rutile-structured TiO<sub>2</sub> with 2 aluminum substituted for titanium and 1 missing oxygen atom per 8 formula units, lowest-energy config. found, (100) film, ε<sub>biaxial</sub> = +1%, SG P1
functional: r²SCAN+rVV10
remark: not checked against measurements
calculated band-gap energy: 2.58 eV

Au in Fm-3m, no. 225, free-standing 0.99 nm diameter [111] nanowire, 31 atoms in one repeat length
functional: DFT-r2SCAN
DOS at E<sub>F</sub>: 0.389 states/(eV atom)

CaAuBi in P63mc, r2SCAN structure
functional: DFT-HSE06
remark: without dispersion, so weakly bound layers or chains may lie too far apart; its Fermi surface is small, so slight doping could change this greatly
ρλ along the a axis at constant λ: 182 ×10⁻¹⁶ Ω m²
ρ₀λ product along c (constant mean free path approximation): 397 ×10⁻¹⁶ Ω m²
ρλ product (constant mean free path, from the direction-averaged conductivity): 222 ×10⁻¹⁶ Ω m²

Hf(NEtMe)4 adsorbed on bare Si(100), with buckled dimers (p(2×2)), molecularly adsorbed at 0.42 per nm²
functional: RPBE-D3//r²SCAN+rVV10
remark: the same calculation in r2SCAN+rVV10 missed its lab check
binding energy to the surface (negative if bound): -3.32 eV

oxygen vacancy (V_O) close to the interface between amorphous SiO<sub>2</sub> and amorphous InGaZnO<sub>4</sub> (model 2), d = 4.4 Å from interface 1 into a-SiO<sub>2</sub>, local coordination 2 × Si
functional: DFT-HSE06
remark: one site in one model; a metastable level; a nearby site is lower; a lower state of another sort isn't counted; not converged with the cell's size; this method missed its lab check
(+2/+1) charge transition level above the a-InGaZnO<sub>4</sub> VBM: 2.40 eV
energy from the +2/+1 transition level up to the amorphous InGaZnO<sub>4</sub> CBM: 0.23 eV
(+2/+1) charge transition level above the a-SiO<sub>2</sub> VBM: 3.63 eV
energy from the +2/+1 transition level up to the amorphous SiO<sub>2</sub> CBM: 3.84 eV

α-cristobalite SiO<sub>2</sub>(101) with surface densities of 2.4 × 10^14 cm⁻² OSiMe3 and 2.4 × 10^14 cm⁻² OH, etch step (*O)Si(CH3)3 + HCl(g) + H2O(g) → (*O)SiCl(CH3)2 + CH4(g) + H2O(g) (HCl replacing CH3, with H2O as the proton's relay), 1.63 nm² surface cell
functional: transition-state theory on HSE06-D3(BJ)//r²SCAN+rVV10
remark: r2SCAN+rVV10 missed its lab check on barriers; a higher saddle may lie on the way
log10 of the kinetic constant in s⁻¹ for the adsorbed molecule passing over the barrier at 25 °C: -27.6
log10 of the kinetic constant in s⁻¹ for the adsorbed molecule passing over the barrier at 250 °C: -10.3
log10 of the kinetic constant in s⁻¹ for the adsorbed molecule passing over the barrier at 600 °C: -1.2

Ti substituting for Si at the metastable form of the coincidence interface of C54 TiSi2(001) with N-terminated TiN(111), antisite coverage of one per 1.38 nm², surface unit cells matched 7:19, relative rotation 4.2°, -3.1% and -3.6% strain on TiN, a < b < c setting
functional: RPBE
remark: the same calculation in r2SCAN missed its lab check; an idealized interface, with no sites tried inside the TiN; the clean interface may be only metastable; the fracture surfaces are metastable; the host has moments that may be an artifact; the conductor would break within itself first
Rice–Wang change in the work of separation per antisite atom on the TiN fracture surface (negative if embrittling): -1.74 eV

reactant complex of the gas-phase reaction Al(CH3CH(CH3)O)(CH3)2 + SiH3OH → Al(CH3CH(CH3)O)(OSiH3)(CH3) + CH4, singlet; second reactant: a molecular model of a lone silanol, in its smallest model; surface modeled: silica
functional: r²SCAN-D4//ωB97X-D3(BJ)
remark: not checked against measurements
enthalpy change from the free reactants at 298 K: -101.1 kJ/mol

substitutional Ti on one Si site 2.5 Å below the Si-terminated (112) surface of tetragonal WSi<sub>2</sub>
functional: rev-vdW-DF2
remark: this method missed its lab check on pure metals
E<sub>f</sub>(Ti_Si) with respect to solid Ti and Si: 0.14 eV
solute segregation energy (zero at the corresponding site 4.4 Å deep, negative where this site is more stable): -0.41 eV

wurtzite GaN doped with 33.3% Lu on the cation sites, (0001) film, ε<sub>xx</sub> = ε<sub>yy</sub> = 0%, single SQS cell (Ga<sub>32</sub>Lu<sub>16</sub>N<sub>48</sub>)
functional: DFT (LDA)
remark: not checked against measurements
cell parameter a: 3.327 angstrom
cell parameter c: 5.216 angstrom

Mo(C<sub>2</sub>H<sub>5</sub>)I<sub>3</sub>(ads) → Mo(C<sub>2</sub>H<sub>4</sub>)I<sub>3</sub>(ads) + H(ads) on the Mo(110) surface
functional: rev-vdW-DF2
remark: this method puts whole depositions too far uphill
reaction energy relative to isolated adsorbed species, without coadsorbate interactions: -0.72 eV

Pca2₁ HfO<sub>2</sub> with 6.25% La on cation sites, compensated by vacancies on 1.56% of O sites, (111) film, ε<sub>xx</sub> = ε<sub>yy</sub> = +2%, single SQS cell (Hf<sub>30</sub>La<sub>2</sub>O<sub>63</sub>)
functional: DFT-r2SCAN
remark: not checked against measurements
average clamped static dielectric constant: 26.6
clamped out-of-plane dielectric constant of the film (static): 24.5
mean high-frequency relative permittivity: 4.66
ε<sub>11</sub>^S (static, a = long axis): 21.7
constant-strain static dielectric constant, b-axis component: 27.8
ε<sub>33</sub>^S (static, polar axis c): 30.4

isolated B⁰–B⁰ atom pair, lowest electronic state found, relative to the separated-atom limit
functional: scalar-relativistic PBE0
remark: not checked against measurements
interaction energy ΔE<sub>int</sub> at 1.2 Å: -0.512 eV
interaction energy ΔE<sub>int</sub> at 1.3 Å: -2.230 eV

TiSi in Pnma, no. 62, F at an interstitial site
functional: DFT-r2SCAN
Ω<sub>rel</sub> (supercell size: 192 sites): 10.9 Å3
nearest defect atom–Ti distance: 2.10 angstrom
net atomic charge of the F defect atom from Bader analysis: -0.88 e

AlMe2(OiPr) adsorbed on bare Ti(0001), molecularly adsorbed at 0.84 per nm²
functional: r²SCAN+rVV10
remark: the slab's magnetism is unchecked; the slab's magnetism is probably much exaggerated; at best metastable, as a reacted form is lower in r2SCAN+rVV10
largest Δd(C-H) on adsorption: 0.106 angstrom

4H-SiC, F at an interstitial site next to F at an interstitial site, 4H polytype, charge -1, spin 1/2, about Cs symmetry, nucleus: Si with 4 C at 1.89 Å, 3.04 Å from the atom with the most spin
functional: DD-PBE0 on HSE06 geometries
remark: this charge is never the stable one
net unpaired spin inside the atomic Voronoi polyhedron: 0.002 electrons